Q: What does r2SCAN meta-GGA give for a (104) slab of intermetallic Mn3FeAl4 (space group P4/mmm)?
A: The γ_surf is 1.56 J/m2.

Q: What does r2SCAN meta-GGA give for a (111) slab of monoclinic Ga2CaO4?
A: The γ_surf is 1.25 J/m2.

Task: estimate the r2SCAN meta-GGA result for a (111) slab of lithium silver fluoride (LiAg26F27) (space group Fm-3m).
Answer: γ_surf 0.53 J/m2

Task: estimate the r2SCAN meta-GGA result for a (22-1) slab of Pt8S7O32Se (space group C2) (remark: may be polar).
Answer: γ_surf 0.45 J/m2

Q: What does r2SCAN meta-GGA give for a (0001) slab of lanthanum aluminum sulfide (La9Al5S21) (space group P63)?
A: The γ_surf is 0.70 J/m2.

Task: estimate the r2SCAN+rVV10 result for a (01-12) slab of rhombohedral Tm2C3N6.
Answer: γ_surf 0.68 J/m2

Q: What does r2SCAN meta-GGA give for a (010) slab of intermetallic Sm2Ir3Ga9 (space group Cmcm)?
A: The γ_surf is 1.38 J/m2.

Task: estimate the r2SCAN meta-GGA result for a (010) slab of lanthanum titanium tin oxide (La17TiSn6O36) (space group P1).
Answer: γ_surf 0.74 J/m2

Task: estimate the r2SCAN meta-GGA result for the (011) surface of ZnMoO4 (space group P-1).
Answer: γ_surf 0.40 J/m2

Q: What does r2SCAN meta-GGA give for the (210) surface of Nb5Ga3 (space group I4/mcm)?
A: The γ_surf is 2.41 J/m2.

Task: estimate the r2SCAN meta-GGA result for a (130) slab of intermetallic WMo (space group Cmmm).
Answer: γ_surf 3.57 J/m2

Q: What does r2SCAN+rVV10 give for the (010) surface of Pr3SiS2 (space group Immm)?
A: The γ_surf is 0.85 J/m2.

Task: estimate the r2SCAN meta-GGA result for the (201) surface of Mo6GaGe (space group Pm-3).
Answer: γ_surf 2.78 J/m2

Task: estimate the r2SCAN meta-GGA result for a (110) slab of intermetallic NiPt5 (space group Cmmm).
Answer: γ_surf 2.09 J/m2

Q: What does DFT (PBEsol) give for the (110) surface of HfAu2 (space group I4/mmm)?
A: The γ_surf is 1.30 J/m2.

Q: What does r2SCAN meta-GGA give for a (131) slab of intermetallic Ti2Ta4Nb5 (space group P-1)?
A: The γ_surf is 2.39 J/m2.

Task: estimate the r2SCAN meta-GGA result for a (210) slab of NaCl-type LaN.
Answer: γ_surf 0.87 J/m2

Task: estimate the r2SCAN meta-GGA result for a (101) slab of intermetallic TbIrGa3 (space group Pnma).
Answer: γ_surf 1.29 J/m2

Q: What does r2SCAN+rVV10 give for a (011) slab of cesium silver niobium sulfide (Cs2AgNbS4) (space group Fddd)?
A: The γ_surf is 0.21 J/m2.

Task: estimate the r2SCAN+rVV10 result for the (10-1) surface of Zr2CoP (space group P21/m).
Answer: γ_surf 1.80 J/m2

Q: What does r2SCAN meta-GGA give for a (11-20) slab of C40 NbSi2 (space group P6422)?
A: The γ_surf is 2.18 J/m2.

Task: estimate the r2SCAN meta-GGA result for a (0001) slab of Ta4SiC2 (space group P63/mmc).
Answer: γ_surf 2.90 J/m2

Task: estimate the r2SCAN meta-GGA result for the (001) surface of Cd2Ge2As3P (space group C2).
Answer: γ_surf 0.68 J/m2

Q: What does r2SCAN+rVV10 give for a (112) slab of magnesium beryllium tin arsenide (MgBeSn2As4) (space group I-4) (remark: may be polar)?
A: The γ_surf is 0.96 J/m2.